Simulation summary

According to rev-vdW-DF2, O/TiSi(210) (Si–Ti-terminated surface) (axes b < c < a, 1.0 O atoms/nm², most stable site) has a Δz of O from the topmost clean-surface atoms (positive outward) of 0.64 Å, a minimum O–Si interatomic distance of 1.73 Å, a minimum O–Ti interatomic distance of 2.00 Å and a Bader effective charge of O of -1.41 e.